GeSi5 (P2/c), (001) surface, 12.3 Å film, hydrogen-capped; DFT (PBEsol) (remark: doubtful: the cells may differ in a second way, such as a distortion that only some of them made, so their differences needn't come from the stated change); electron affinity: 3.94 eV
iron pyroborate (Fe2B2O5) (P-1), neutral oxygen vacancy (site 5 of 5), vs. pure elements, 36 atoms/cell; DFT (PBEsol); defect formation energy: 5.43 eV
Ga2SSe2 (I4_1md), silicon substituting for gallium, substitution level 1/12; r2SCAN+rVV10; theoretical widest gap near the Fermi level: 1.488 eV; theoretical gap between filled and empty levels: 0.000 eV
AlIn7Se8 (Cm); r2SCAN+D3(BJ); mean electron mass: 0.14 m_e
SiSn (Fmmm); HISS; density of states within about 0.4 eV of the Fermi level: 0.025 states/eV per atom
Ba5InAl5 (P-6m2), neutral hydrogen at an interstitial site, vs. pure elements, 33 atoms/cell; DFT (r2SCAN); defect formation energy: -0.55 eV
HgZn2Te3(010) surface (Imm2), d_slab = 19.7 Å; vdW-DF3-opt2; theoretical smallest direct gap: 0.660 eV
MgAu2ZnAl (P3m1); DFT (r2SCAN); volume: 17.9 Å³/atom
MgZnHfO4 (Imma), phosphorus substituting for oxygen (next to 2 Hf, 1 Mg and 1 Zn), substitution level 1/16; DD-RSH-CAM; theoretical gap between filled and empty levels: 2.552 eV; net spin moment of the cell: 1 μB; largest spin moment on one atom: 0.358 μB
stannite copper zinc tin sulfide, arsenic substituting for tin, substitution level 1/4; DFT (r2SCAN); substitution energy: 1.70 eV
LiTiTe2 (P-3m1); DFT (r2SCAN); net moment: 0.25 μB/atom
U2Sb2BiAs (P-4m2); DFT (r2SCAN) (remark: doubtful: it includes the strain energy of another functional's geometry); energy of mixing from USbBi and USbAs in the P4/nmm structure: -26.15 meV/atom
CdHgZn2S4 (Pm); DFT (r2SCAN); lattice constant a: 6.867 Å; lattice constant b: 3.971 Å; lattice constant c: 6.978 Å
Mg2Co4AsP3 (Amm2); MACE-MPA-0 (machine-learned potential); transverse speed of sound in a polycrystal: 2.556 km/s; elastic Debye temperature: 361.8 K
RbMnO6I (P312), neutral hydrogen at an interstitial site, 27-site supercell; hybrid DFT (HSE06); theoretical widest gap near the Fermi level: 2.124 eV; theoretical gap between filled and empty levels: 1.371 eV; net spin moment of the cell: 8 μB; largest spin moment on one atom: 2.867 μB
uranyl difluoride (UO2F2), 2D sheet; PBEsol+U; ionization energy: 9.29 eV
Cd2Hg3S2Te3(11-20) surface (R3m), d_slab = 4.4 Å; SevenNet-0 (machine-learned potential); surface energy: 0.07 J/m2
Hf2O (Pnnm), selenium substituting for oxygen, substitution level 1/8; DFT (PBEsol); density of states within about 0.4 eV of the Fermi level: 0.371 states/eV per atom
Sr2MnO3F (P4/nmm), (100) surface, 3.8 Å film; hybrid DFT (HSE06) (remark: not the ground state); electron affinity: 2.93 eV
Tl2CdGeS4 (I-42m); hybrid DFT (HSE06); theoretical band gap: 1.59 eV
Ca3Au2Ga7 (C2/m), scandium substituting for calcium (16-fold site), substitution level 1/9; HSE12; density of states within about 0.4 eV of the Fermi level: 0.271 states/eV per atom
Nb2NiSi2 (Immm); DFT (r2SCAN); lattice constant a: 3.627 Å; lattice constant b: 5.039 Å; lattice constant c: 7.734 Å
Lu4S3O4 (Amm2); MACE-MPA-0 (machine-learned potential); highest zone-centre vibration of the computed cell: 494.4 cm⁻¹
MnNi4Ge(100) surface (C2/m), d_slab = 7.5 Å; hybrid DFT (HSE06) (remark: doubtful); work function: 3.95 eV
Pt2Te3 (R-3m), antimony substituting for platinum (next to 3 Pt and 3 Te), substitution level 1/16; mBEEF (remark: doubtful: it includes the strain energy of another functional's geometry); substitution energy: 1.47 eV
NaTlSbCl6 (P312), neutral O interstitial, 27-atom cell; DFT (r2SCAN); density of states within about 0.4 eV of the Fermi level: 0.124 states/eV per atom
HgZn2S3 (R3); DFT (r2SCAN); lattice constant a: 6.789 Å; lattice constant c: 19.43 Å
wolframite nickel(II) tungstate, yttrium substituting for tungsten, substitution level 1/4; r2SCAN+rVV10 (remark: not the ground state); net spin moment of the cell: 5 μB; largest spin moment on one atom: 1.621 μB
TaWCo4(10-10) surface (P6_3mc), d_slab = 12.1 Å; r2SCAN+rVV10; surface energy: 3.54 J/m2
La5LuO9 (P3m1); hybrid DFT (HSE06); theoretical widest gap near the Fermi level: 5.307 eV; theoretical gap between filled and empty levels: 5.307 eV
CaTi2O4 (Cmcm); hybrid DFT (HSE06) (remark: doubtful: it relaxed to a cell whose proportions differ from the given one's by over 8%); density of states within about 0.4 eV of the Fermi level: 0.058 states/eV per atom
Mg2Sn2PAs3 (C2), tellurium substituting for phosphorus, substitution level 1/4; DFT (r2SCAN) (remark: doubtful); substitution energy: 0.68 eV